DFT results

* HfSiO$_{4}$ (space group #141), $\mathrm{Bi_{Si}}$: r²SCAN distance from the Bi atom to its nearest neighbour, O (charge -5) 2.40 Å, displacement of the Bi atom from the lattice site (charge -5) 1.04 Å
* ζ-Nb$_{2}$O$_{5}$, $\mathrm{Bi_{Nb}}$: DD-RSH-CAM (remark: this charge state isn't settled) distance from the Bi atom to its nearest neighbour, O (charge +2) 1.97 Å, displacement of the Bi atom from the lattice site (charge +2) 0.23 Å
* HfZrO4 (space group P21), Bi on Hf's site, an ordered alloy: HSE06 distance from the Bi atom to its nearest neighbour, O (charge +1) 2.04 Å, displacement of the Bi atom from the lattice site (charge +1) 0.05 Å, distance from the Bi atom to its nearest neighbour, O (charge -1) 2.17 Å, displacement of the Bi atom from the lattice site (charge -1) 0.11 Å